cyclo[CH(SiI2)CHCHCHCH](a) → Cp(a) + SiI2(a) step on a CoSi(100) slab with mixed Co–Si termination by harmonic transition-state theory on r2SCAN+rVV10//rev-vdW-DF2 (remark: the same calculation in rev-vdW-DF2 missed its lab check on barriers; a bond is so stretched that an adsorbate may be little more than its pieces; the barrier may be far too high, as the path may not begin at the reactant's lowest pose; the slab's lower magnetic state isn't used) → log10(k1/s⁻¹), forward step, T = 200 °C 0.6, log10(k1/s⁻¹), forward step, T = 300 °C 2.9, log10(k1/s⁻¹), forward step, T = 400 °C 4.5
amorphous In-Ga-Zn-O (In:Ga:Zn = 3:2:1), Zn atom (bonded to 5 O; 2.26 Å from the defect) at interstitial H (charge -1; as a hydroxyl; nearest metals Zn at 2.3 Å, In at 2.5 Å, Ga at 2.6 Å, In at 2.8 Å and In at 3.4 Å) by LAK on r2SCAN geometries (remark: such values missed their lab check; a learned potential made the glass; it may ionize in a larger cell; metals trap two of the electrons, and in HSE06 such forms are almost never as stable as charge +1) → C_Q (e²qQ/h) of ⁶⁷Zn -15.8 MHz
skutterudite NiSb3, r2SCAN structure by PBEsol → ρ₀λ figure of merit in the constant-mean-free-path approximation 17.3 ×10⁻¹⁶ Ω m²
N2 on W(110) by rev-vdW-DF2 → ΔZPVE on adsorption 0.02 eV, net Bader charge of the adsorbate -1.55 e, adsorption-induced work function change at a coverage of one adsorbate per 1.14 nm² 0.03 eV, upper end of the adsorbate's harmonic vibrational spectrum 1058 cm⁻¹
Ba2Pd5Ge4 (Cmce), r2SCAN structure, axes c < a < b by r2SCAN+SOC → (ρ₀λ)_a, constant mean free path 30.1 ×10⁻¹⁶ Ω m², ρλ along the b axis at constant λ 48.1 ×10⁻¹⁶ Ω m², c-axis ρ₀λ figure of merit in the constant-mean-free-path approximation 21.5 ×10⁻¹⁶ Ω m², ρλ (constant λ, from direction-averaged σ) 29.8 ×10⁻¹⁶ Ω m²
SiO2 with an amorphous structure, reaction Si-O + H2S → Si-SH + H-O of one molecule with one Si-O bond, at one 1.62 Å bond picked as typical, with the attacked Si bonded to 4 O, and the leaving O to 2 Si at an angle of 128° to the bond by r2SCAN+rVV10 (remark: barely checked against measurements; a learned potential made the glass; probably about 0.2 eV too low, to judge by coupled cluster on molecules) → TS energy (relative to the isolated molecule and bare glass) 1.92 eV, barrier to reaction from the molecule's energetically most favourable state beside the bond 1.45 eV
amorphous InGaZnO4, O atom (bonded to 2 In, 1 Ga and 1 Zn; 2.78 Å from the defect) at interstitial H (charge -1; as a hydroxyl; nearest metals Zn at 2.4 Å, Zn at 2.5 Å, Ga at 2.5 Å, Ga at 2.5 Å and In at 2.8 Å) by LAK on r2SCAN geometries (remark: such values missed their lab check; a learned potential made the glass; metals trap two of the electrons, and in HSE06 such forms are almost never as stable as charge +1; the sign means little, as η is near 1) → ¹⁷O quadrupolar coupling constant C_Q 1.77 MHz
C + Tl system (two neutral atoms in free space), lowest electronic state found, relative to the separate atoms by scalar-relativistic LDA (remark: not checked against measurements) → interaction potential at an internuclear distance of 0.5 Å 787.0 eV, interaction potential at an internuclear distance of 0.6 Å 441.5 eV, interaction potential at an internuclear distance of 0.7 Å 254.0 eV
gas-phase dissociative ionization e⁻ + Nb(NtBu)F3 → NbF3 + NtBu⁺ (rearranged) + 2 e⁻ by PBE0-D3(BJ)//ωB97X-D3(BJ) (remark: not checked against measurements; a ground state's spin is unsure) → 0 K thermochemical threshold energy 11.45 eV
SiCl2OH adsorbed on the Si-terminated (112) surface of tetragonal WSi2 by r2SCAN+rVV10//rev-vdW-DF2 (remark: the same calculation in rev-vdW-DF2 missed its lab check; some starts fell apart, so it may be short-lived) → formation energy ΔEf with respect to gaseous H2O, SiH4, HCl and H2 -3.86 eV
bare Rh(111), S atom (bonded to 2 H, and to 2 Rh of the surface) of intact adsorbed H2S, coverage 1.01 per nm² by PBEsol ΔSCF on r2SCAN+rVV10 geometries (remark: at best metastable, as a reacted form is lower) → S 2p3/2 BE (vs. EF, one-point calibration to experiment) 164.13 eV
amorphous In-Ga-Zn oxide (In:Ga:Zn = 1:3:2), O atom (bonded to 1 In and 2 Ga; 3.91 Å from the defect) at interstitial H (charge +1; as a hydroxyl; nearest metals Ga at 2.4 Å, Zn at 2.6 Å, In at 2.6 Å, Ga at 2.7 Å and Zn at 2.9 Å) by r²SCAN (remark: such values missed their lab check; a learned potential made the glass) → ¹⁷O quadrupolar coupling constant C_Q 5.07 MHz, asymmetry ηQ of the quadrupole coupling tensor 0.75
dissociation of adsorbed SiH(CH3)3 into adsorbed Si(CH3)3 and H on Cu(111) by rev-vdW-DF2 (remark: this method missed its lab check) → ETS − EIS, with the adsorbed reactant as initial state 0.28 eV, energy of the activated complex relative to the reactant in the gas phase -0.26 eV
normal near-interface Si-Si bond with O introduced at the site in model 3 of the SiO2/Si(001) stack, 1.6 Å into the Si from interface 1 by HISS (remark: one site in one model; not checked against measurements) → energy of the passivation reaction with respect to free O2 molecules, for a Fermi level at the center of the Si bandgap (negative values exothermic) -4.56 eV, passivation reaction energy (negative if exothermic) from H2O, releasing H2 (Fermi level at mid-gap of Si) -1.80 eV
porous organosilicate glass (SiCOH) with two methyl groups to three Si (modelled as Si27C18O45H54), reaction Si-CH3 + H2 → Si-H + CH4 of one molecule with one Si-CH3 bond, at one 1.83 Å bond picked as typical, with the attacked Si bonded to 3 O and 1 C, and the leaving C to 3 H and 1 Si at angles of 110°, 110° and 112° to the bond by r2SCAN+rVV10 (remark: this method missed its lab check on reaction energies; the glass is a bond-switching model) → reaction free energy (25 °C, 1 bar of each gas, by-product in the gas phase) 0.04 eV, reaction free energy (400 °C, 1 bar of each gas, by-product in the gas phase) 0.00 eV, reaction free energy (900 °C, 1 bar of each gas, by-product in the gas phase) 0.02 eV
diamond cubic silicon, (Al_Si + C_Si) complex, in its lowest form at each charge by HSE06 → defect relaxation volume in charge state -1 at EF = E_VBM -20.7 Å3, relaxation volume in charge state -1 with the Fermi level at the conduction band minimum -17.8 Å3, slope of defect formation energy vs. (001) biaxial tensile strain, charge state -1, Fermi level at VBM 159 meV/%, rate of change of the formation energy with uniaxial-stress tensile strain along [110], q = -1, Fermi energy at the valence band edge, lowest value over orientations 70 meV/%, maximum strain derivative of the defect formation energy over orientations, uniaxial tension along [110], charge state -1, Fermi level at the VBM 78 meV/%
layered hexagonal (held flat) Al0.67Sc0.33N with Zn on 4.17% of the cation sites and Ti on 4.17% of the cation sites, stress-free, one quasi-random Al28Sc16Ti2Zn2N48 cell by r2SCAN+rVV10 (remark: not checked against measurements) → unit-cell dimension a 3.441 Å, c-axis lattice constant 4.301 Å
NiO in its bulk form (Fm-3m), etch reaction NiO(s) + 2 H(Me2amd)(g) → Ni(Me2amd)2(g) + H2O(g) (Me2amd = N,N'-dimethylacetamidinate) by r2SCAN+rVV10 → net reaction energy per atom removed 1.42 eV
pristine molybdenum (110) substrate, Cl atom (bonded to 3 Mo of the surface) of the adsorbed product of the step MoOCl4 → MoOCl3* + Cl*, coverage 0.89 per nm² by RPBE ΔSCF on r2SCAN+rVV10 geometries (remark: its lab check passed, but had no case like this; the product may have lower forms) → Cl 2p3/2 BE (vs. EF, one-point calibration to experiment) 199.41 eV
C diffusion along the coincidence interface of Rh(111) with β-Si3N4(0001), matched at 25:3 surface cells, rotated by 30°, Si3N4 strained by 2% and 2% by r²SCAN (remark: this method missed its lab check; an idealized interface) → ΔE for moving the solute from its most stable bulk Rh site to the segregation site (negative = downhill) -0.89 eV
polar orthorhombic (Pca21) HfO2 with Ba on 9.38% of the cation sites and compensating vacancies on 4.69% of the O sites, stress-free, one quasi-random Hf29Ba3O61 cell by r2SCAN+rVV10 (remark: a more distorted form of the stress-free polar phase is lower) → Born effective charge Z* of Ba (average) 2.91 e, Born effective charge Z* of Hf (average) 5.12 e, Born effective charge Z* of O (average) -2.58 e
tetragonal P42/nmc Hf0.5Zr0.5O2 with Ga substituting 6.25% of the cation sites and charge-compensating vacancies on 1.56% of the O sites, clamped to the polar phase's (111) plane at -3% biaxial strain, in its own lowest orientation, one quasi-random Hf15Zr15Ga2O63 cell by r2SCAN+rVV10 (remark: this method missed its lab check; the tetragonal cell is distorted, and is tetragonal only on average) → mean static dielectric constant at fixed strain 26.8, out-of-plane static permittivity at fixed strain, fourfold axis about 55° from the film normal 28.9, lowest eigenvalue of the clamped static dielectric tensor 16.7, second-largest principal static permittivity at constant strain 28.3, maximum principal value of the clamped static dielectric tensor (constant strain) 35.5
solid Ir (Fm-3m), etch reaction Ir(s) + Hhfac(g) → Ir(hfac)(g) + 0.5 H2(g) by RPBE//r2SCAN+rVV10 (remark: only r2SCAN+rVV10 has a lab check's verdict) → net reaction energy per atom removed 4.80 eV
short-circuited Re(0001)/HfO2(001)/Re(0001) capacitor with a polar Pca2_1 film, 8 cation planes thick, hcp Re strained to fit the film, abrupt single-domain model, polarization counted from cubic fluorite by r2SCAN+rVV10 (remark: the same calculation in HSE06 missed its lab check; the electrode is strained by up to 5.3%) → electron Schottky barrier height with polarization pointing away from the interface 1.57 eV, conduction-band offset from the electrode Fermi level (P toward the interface) 2.64 eV, hole barrier Φh at the interface with negative bound polarization charge 3.47 eV, hole barrier Φh at the interface with positive bound polarization charge 2.40 eV